AlB2-type LuB2 (P6/mmm), (11-20) surface, 6.4 Å film
functional: GGA-PBEsol
γ_surf: 2.87 J m⁻²

tetragonal Cu4Zn (I4/m), (110) slab, 12.3 Å film
functional: RPBE
remark: doubtful: it includes the strain energy of another functional's geometry
γ_surf: 1.33 J m⁻²

tetragonal SnPbSeTe (P4/nmm), (100) slab, 6.6 Å film
functional: LAK
remark: doubtful: it includes the strain energy of another functional's geometry
γ_surf: 0.32 J m⁻²

monoclinic Ta5MoC6 (C2/m), (100) slab, 14.1 Å film
functional: GGA-PBEsol
γ_surf: 3.51 J m⁻²

cubic BaCuInH6 (F-43m), (110) slab, 10.8 Å film
functional: GGA-PBEsol
γ_surf: 0.67 J m⁻²

clausthalite (PbSe), (001) slab, 15.5 Å film
functional: GGA-PBEsol
γ_surf: 0.26 J m⁻²

chalcopyrite ZnSiP2 (I-42d), (110) surface, 3.8 Å film
functional: SevenNet-0 (machine-learned potential)
γ_surf: 0.53 J m⁻²

roquesite (CuInS2), (110) slab, 9.7 Å film
functional: r²SCAN
γ_surf: 0.52 J m⁻²

MgV2O6 (C2/m), (010) surface, 3.5 Å film
functional: GGA-PBEsol
γ_surf: 0.39 J m⁻²

rutile-type CrO2, (100) slab, 6.6 Å film
functional: LDA
remark: doubtful: it includes the strain energy of another functional's geometry
γ_surf: 1.53 J m⁻²

fcc Ag, (001) slab, 6.1 Å film
functional: SCC-DFTB (tight binding)
γ_surf: 1.23 J m⁻²
measured: Ag (Fm-3m): mean surface energy 1.14 J/m² (crystal-vapor)

tetragonal Hf3C2N (I4/mmm), (001) slab, 6.9 Å film
functional: AM05
γ_surf: 2.10 J m⁻²

bcc W, (110) slab, 13.4 Å film
functional: rev-vdW-DF2
γ_surf: 3.63 J m⁻²
measured: W (bcc, Im-3m): mean surface energy 2.8 J/m²

rhombohedral SbAs (R3m), (11-20) slab, 10.1 Å film
functional: AM05
γ_surf: 0.47 J m⁻²

Fe2Co (Fmmm), (010) surface, 7.9 Å film
functional: MEAM (force field)
γ_surf: 2.28 J m⁻²

rhombohedral K4ZnCSe (R3m), (11-20) slab, 5.5 Å film
functional: MACE-MPA-0 (machine-learned potential)
γ_surf: 0.11 J m⁻²

orthorhombic TiNbO4 (Cmmm), (010) slab, 13.6 Å film
functional: WC
remark: doubtful: it includes the strain energy of another functional's geometry
γ_surf: 0.64 J m⁻²

ilmenite NaBiO3, (11-20) slab, 11.2 Å film
functional: SevenNet-0 (machine-learned potential)
γ_surf: 0.81 J m⁻²

orthorhombic TiVCo2Si2 (Pmn2_1), (100) slab, 7.2 Å film
functional: r²SCAN
remark: doubtful: it includes the strain energy of another functional's geometry
γ_surf: 3.00 J m⁻²

monoclinic ordered PdTe0.5S1.5 (P2_1), (001) slab, 18.6 Å film
functional: optB88-vdW
remark: doubtful: it includes the strain energy of another functional's geometry
γ_surf: 0.02 J m⁻²

tetragonal LaAuAl3 (I4mm), (100) slab, 8.8 Å film
functional: MACE-MPA-0 (machine-learned potential)
γ_surf: 1.10 J m⁻²

trigonal SnO2 (P3_221), (0001) slab, 8.5 Å film
functional: SevenNet-l3i5 (machine-learned potential)
γ_surf: 0.42 J m⁻²

tetragonal Rb2CaH4 (I4/mmm), (001) slab, 7.3 Å film
functional: GGA-PBEsol
γ_surf: 0.14 J m⁻²

monoclinic CoGe (C2/m), (110) slab, 10.6 Å film
functional: r²SCAN
γ_surf: 1.70 J m⁻²

CuPt-ordered InAlP2 (R3m), (11-20) surface, 12.1 Å film
functional: PET-MAD-S 1.6+D3(BJ) (machine-learned potential)
γ_surf: 0.94 J m⁻²

rhombohedral ordered Cd0.2Hg0.8Te (R3m), (11-20) slab, 6.9 Å film
functional: LDA
remark: doubtful: it includes the strain energy of another functional's geometry
γ_surf: 0.29 J m⁻²

trigonal AuAg2 (P-3m1), (0001) slab, 7.2 Å film
functional: PET-OMat-S (machine-learned potential)
γ_surf: 0.80 J m⁻²

trigonal Cd4As2S (P3m1), (11-20) slab, 11.1 Å film
functional: GGA-PBEsol
γ_surf: 0.22 J m⁻²

alpha-TiO, (100) slab, 12.3 Å film
functional: SevenNet-0 (machine-learned potential)
γ_surf: 1.16 J m⁻²

rhombohedral AgAl (R-3m), (11-20) slab, 5.8 Å film
functional: EAM (force field)
γ_surf: 1.12 J m⁻²

HfZrO4 (Pmmn), (100) surface, 7.1 Å film
functional: SevenNet-l3i5 (machine-learned potential)
γ_surf: 0.89 J m⁻²

Mg3ZnO4 (C2/m), (010) surface, 7.5 Å film
functional: PET-OMat-S (machine-learned potential)
γ_surf: 1.93 J m⁻²